DFT results

| formula | space group | case | theory | remark | result | experimental value |
|---|---|---|---|---|---|---|
| LaLuCu2O2Se2 | P4mm | Cl substituting for O, 1 in 8 | PBEsol | - | substitution energy E_sub 4.75 eV | - |
| cubic TiSiO4 | F-43m, #216 | Li_i^{0} defect, 24 atoms/cell | PBEsol | - | total spin magnetic moment of the cell 1 μB; maximum atom-resolved spin moment 0.176 μB | - |
| rhombohedral K2SrSnBr6 | R3, #146 | - | HSE06 | - | heat of formation -1.74 eV atom⁻¹ | - |
| rhombohedral FeNi6(11-20) | R-3, #148 | d_slab = 9.8 Å | r2SCAN+rVV10 | - | WF 4.63 eV | - |
| corundum-type V2O3 | R-3c | (11-20) surface, 4.8 Å film | r2SCAN+D3(BJ) | doubtful: it includes the strain energy of another functional's geometry | surface energy 1.76 J m-2 | - |
| monoclinic CsKZnSn | P2_1/m, #11 | - | HSE06 | doubtful: the cell may not be fully relaxed | calculated largest eigenvalue gap in the neighborhood of the Fermi level 0.556 eV; calculated electronic gap between occupied and empty levels 0.556 eV | - |
| WCr3 | - | (110) surface slab, roughly 8 angstroms thick | HSE06 | - | calculated bandgap 0.00 eV | - |
| tetragonal Mg2GeSe4(101) | I-42m, #121 | d_slab = 5.2 Å | HSE06 | - | calculated bandgap 3.32 eV | bulk Mg2GeSe4 (orthorhombic, Pnma): band gap 2.02 eV (single crystal) |
| trigonal GaSiO3 | P-31m, #162 | - | PBEsol | - | average volume per atom 11.6 Å^3/atom | - |
| monoclinic MgHfTi2O7 | C2, #5 | Ti_i^{0} defect, 33 atoms/cell | PBEsol | doubtful: two programs disagree under PBEsol | total spin magnetic moment of the cell 2 μB | - |
| orthorhombic La2Au4AgGa3 | C222, #21 | Li_Au defect (site 2 of 3), substituted fraction x = 1/12 | r2SCAN+rVV10 | - | substitution energy E_sub 0.34 eV | - |
| tetragonal Sc4Co3RuC8 | I-42m, #121 | - | PBEsol | - | D(E) averaged from about 0.4 eV below to about 0.4 eV above EF 0.348 states/eV per atom; highest Γ-point phonon frequency of the simulation cell 1195 cm^-1; ΔE_mix vs. P4/nmm ScRuC2 and P4/nmm ScCoC2 4.883 meV/atom | - |
| tetragonal CaLa4Ag5 | P4/mmm, #123 | - | HSEsol | - | D(E) averaged from about 0.4 eV below to about 0.4 eV above EF 0.692 states/eV per atom | - |
| monoclinic Y4CSeS2 | P2/m, #10 | I_S defect (site 2 of 2), substituted fraction x = 1/8 | r2SCAN | - | a-axis length 6.755 Å; lattice parameter b 3.852 Å; lattice constant c 6.928 Å; average bond length at the dopant site (6 nearest neighbors) 3.150 Å; relative variation of the volume per atom 2.264 % | - |
| orthorhombic Ca3InNSb2 | Immm, #71 | Sb_In^{0} defect, 35-atom supercell, elemental reference states | r2SCAN | - | defect formation enthalpy ΔHf 0.68 eV | - |
| tetragonal Ga2SnTe(110) | I-42d, #122 | d_slab = 10.9 Å | HSE06 | - | valence band maximum below the vacuum level 4.74 eV | - |